Calculated properties

* hydroxylated (-111) surface of monoclinic HfO2 with 2.3 terminal and 2.3 bridging OH groups per nm², surface O atom (bonded to Hf, and to Hf of the adsorbate; accepting an H bond from O; level with the adsorbate-free surface's top heavy atom) beside the adsorbed product of the step O-H* + HfCp(NMe2)3 → O-Hf(NMe2)3* + CpH, coverage 0.76 per nm²: r2SCAN on r2SCAN+rVV10 geometries (remark: the product may have lower forms) O Bader charge (ground state) -1.24 e, Bader charge of O with the core hole (hole charge included) -0.75 e
* OH-terminated α-quartz SiO2(0001) with 9.7 OH nm⁻² as geminal silanols, surface O atom (bonded to H and Si, and to Ta of the adsorbate; donating an H bond to O; 0.2 Å above the adsorbate-free surface's top heavy atom) beside intact adsorbed TaCl5, coverage 0.70 per nm²: r2SCAN on r2SCAN+rVV10 geometries O Bader charge (ground state) -1.48 e, Bader charge of O with the core hole (hole charge included) -0.91 e
* hydroxylated alpha-phase Al2O3 (0001) with 15.3 × 10¹⁴ bridging OH groups per cm², surface O atom (bonded to Al, and to P of the adsorbate; accepting an H bond from O; 0.3 Å above the adsorbate-free surface's top heavy atom) beside reacted PCl3 (split into Cl2P (on O) and HCl (with H from the slab, with no bond to the surface)), coverage 0.73 per nm²: r2SCAN on r2SCAN+rVV10 geometries (remark: other products may be lower) O Bader charge (ground state) -1.55 e, Bader charge of O with the core hole (hole charge included) -0.92 e
* wurtzite ZnO [P63mc], Ta on Zn's site, charge +3, atom: O with 1 Ta at 1.90 Å and 3 Zn at 2.08 to 2.21 Å, 1.9 Å from the defect: r2SCAN net Bader charge on O in the ground state -1.23 e, O Bader charge variation ΔQ with respect to the perfect lattice 0.04 e
* InGaZnO4 [P2/m], Al on Zn's site next to interstitial O, Ga and Zn ordered in rows, charge -1, on the O site with 2 Ga at 1.89 to 1.90 Å and 2 Zn at 1.99 to 2.34 Å: r2SCAN Bader effective charge of an individual O atom at a distance of 5.7 Å from the defect center -1.32 e
* HfO2/SiO2 (both amorphous) between (001)-oriented TiN electrodes with O added at an areal density of 1.7 nm⁻², O atom (bonded to 1 H at 0.99 Å, 1 Si at 1.67 Å and 1 Ti at 2.19 Å; bonded to the added H; 2.1 Å into the amorphous SiO2 from the electrode's outer plane) at interstitial H (2.3 Å into the amorphous SiO2 from the electrode's outer plane) in a stack: r2SCAN (remark: one small model of the interface) O Bader charge (ground state) -1.48 e, electron gain on the core-hole atom in bands within about 1 eV of the Fermi level 0.00
* monoclinic ZrO2 [P21/c], C on O's site next to a vacancy of O, charge 0, on the O site with 3 Zr at 2.05 to 2.16 Å and the O site with 4 Zr at 2.15 to 2.27 Å, atom: O with 4 Zr at 2.05 to 2.31 Å, 4.1 Å from the defect: r2SCAN net Bader charge on O in the ground state -1.33 e, O Bader charge variation ΔQ with respect to the perfect lattice 0.03 e
* cubic Si [#227], interstitial O at the (111) extrinsic stacking fault, charge 0: r2SCAN (VASP) Bader charge of O at the lowest-energy site in or adjacent to the fault -1.7 e, d_min(O–Si) at the lowest-energy site in or beside the fault 1.608 angstrom, distance from O to its nearest Si neighbor in the bulk-like region far from the fault 1.608 angstrom, relaxation volume far from the fault 12.5 Å³